MnB4O7 (space group Pmn2_1) by PBE+U => maximum atom-resolved spin moment 4.670 μ_B
ReSTe, atomically thin sheet by revPBE => DOS near EF (about ±0.2 eV) 0.872 states/eV per atom